r2SCAN+rVV10 predicts that the (10-10) surface of hexagonal antiperovskite Ba3SbN (space group P6_3/mmc) (terminated by Sb over Ba, from the bulk band edges) has an ionization potential of 3.3 eV.

r2SCAN gives the (100) surface of Tb3InN (space group Pm-3m) (ending in TbIn over Tb2N and, on the other side, ending in Tb2N over TbIn) a mean surface energy of 1.20 J/m² and a mean tensile surface stress averaged over directions of 1.6 N/m.

DD-RSH-CAM gives a Fe substitutional on Zn in ZnSrPF (space group P4/nmm) a transition level above valence band (+1/0) of 0.59 eV and a transition level below conduction band (+1/0) of 1.66 eV.

r2SCAN+rVV10 predicts that UB4H16 (space group Cmcm) has an exfoliation energy of 12.5 meV/Å², an exfoliation energy of 18 meV/atom, a layer ionisation energy of 6.60 eV and a layer electron affinity of 5.62 eV.